Calculated properties

* Gd–Si co-doped polar o-phase HfO2 (Pca2_1) with Gd on 6.25% and Si on 3.12% of cation sites, compensated by vacancies on 1.56% of O sites, zero external stress, single Hf29Gd2SiO63 SQS cell, concerted ferroelectric switching by O migration across the cation layers via Pbcm: PBEsol (remark: the same calculation in r2SCAN+rVV10 missed its lab check; real films switch at far lower fields) intrinsic coercive field for forward switching, from the steepest slope of the energy path 20.5 MV/cm, Ec (intrinsic, max. path slope, backward) 20.8 MV/cm
* one Br atom on free-standing graphene with a six-atom hole (one ring) whose 6 rim atoms are replaced by N: RPBE-D3(0) on r2SCAN+rVV10 geometries (remark: barely checked against measurements) energy released on binding the free atom at its most stable site 0.49 eV, energy relative to ½ Br2 (at its deepest site) 0.63 eV
* pair of neutral O and Mn atoms in vacuum, CM-frame energies, classical scattering off the repulsive wall of the lowest electronic state found: scalar-relativistic LDA (remark: not checked against measurements) MTCS at 100 eV 1.90 Å², MTCS at 300 eV 1.15 Å², MTCS at 1000 eV 0.579 Å², MTCS at 3000 eV 0.246 Å²
* (2×2)-O/Ru(0001) with 1/4 ML of O at hcp sites, reaction aniline → NHPh* + H* (by N-H scission, on the surface's metal atoms), in-plane cell area 1.01 nm², pressure of the gas 10 Pa: transition-state theory on rev-vdW-DF2//r2SCAN+rVV10 (remark: this method missed its lab check on sticking probabilities; with estimated vibrations) log10 k_fwd (k_fwd in s⁻¹, adsorbed reactant) at 250 °C 0.4
* CaAuGa (space group Pnma), r2SCAN structure, axes b < a < c: PBEsol G/A (ballistic) across (111) 0.422 ×10¹⁵ S/m²
* Rh2Si (space group Pnma): RPBE (remark: not checked against measurements) ρλ along the a axis at constant λ 15.5 ×10⁻¹⁶ Ω m², b-axis ρ₀λ figure of merit in the constant-mean-free-path approximation 16.4 ×10⁻¹⁶ Ω m², ρλ along the c axis at constant λ 11.3 ×10⁻¹⁶ Ω m², ρλ averaged over directions at constant λ 14.0 ×10⁻¹⁶ Ω m²
* the reaction BH3* + Cl* → BH2* + HCl* on Rh(111) precovered with 6.0 Cl per nm², 1.01 nm² cell: RPBE//rev-vdW-DF2 (remark: not checked against measurements) ΔrE for separately adsorbed species 0.25 eV
* SiH2SiH2* decomposition to 2 SiH2* over Si-terminated PtSi(011) in the b < a < c axis convention: harmonic transition-state theory on optB88-vdW//rev-vdW-DF2 (remark: the same calculation in rev-vdW-DF2 missed its lab check on barriers) log10 of the forward rate coefficient in s⁻¹ at 200 °C 0.2, log10 of the forward rate coefficient in s⁻¹ at 300 °C 2.3, log10 of the forward rate coefficient in s⁻¹ at 400 °C 3.8, log10(k_rev/s⁻¹) at 300 °C, per site at unit coverages 7.2
* α-quartz SiO2 (space group No. 154), substitutional C on the O site next to substitutional C on the Si site (CO–CSi), charge +2, C1 symmetry, local vibrational mode: the highest of 4: HSE06 at r2SCAN's lattice (remark: its lab check passed, but had no case like this) harmonic vibrational frequency 1680 cm^-1
* lead telluride PbTe (space group No. 225), slip by 1/2[110] on (001), interplanar spacing 3.27 Å at the slip plane: r2SCAN magnitude of the slip displacement vector 4.621 Å
* a single Mo adatom on Mo(110) with Pt in a quarter of its top layer: r2SCAN+rVV10 (remark: the added element's arrangement is assumed) shortest interatomic distance to Mo at the equilibrium adsorption site (lowest in energy) 2.39 Å, zad − z_top(clean) at the lowest-energy site 1.61 Å, Bader charge q in the most favorable site 0.13 e, magnitude of the adatom's Hirshfeld magnetic moment (spin only) at the lowest-energy site 0.00 μB
* amorphous Ga2O3 with an O vacancy, simulation cell of 180 atoms, sample ID 6: HSE06 (relaxed in HSE06) + transition-state theory with r2SCAN prefactors (remark: a learned potential made the glass; not checked against measurements; corrected for the glass's own relaxation) activation energy of the defect's diffusivity at charge +2, 100 to 400 °C 1.68 eV, log10 D0 (cm²/s), q = +2, 100–400 °C -1.5